First-principles data

We ran r2SCAN+rVV10 on an F atom (bonded to Al of the surface; the lower in binding energy of 2 such) of reacted MoF6 (split into F4Mo (on Al and N) and 2 × F (on Al)) on bare, unpassivated (10-10) AlN (θ = 1.08 nm⁻²) (remark: other products may be lower) and found that its bond length F-Al (to the surface) is 1.66 Å and its height above the adsorbate-free surface's top heavy atom is 1.7 Å.

We ran r2SCAN+rVV10 on an F atom (bonded to Al of the surface) of intact adsorbed SF4 on clean α-Al2O3(0001) slab (θ = 0.73 nm⁻²) (remark: partly dissociated, with a bond stretched by over 18%; at best metastable, as a reacted form is lower) and found that its bond length F-Al (to the surface) is 1.78 Å and its height above the adsorbate-free surface's top heavy atom is 2.0 Å.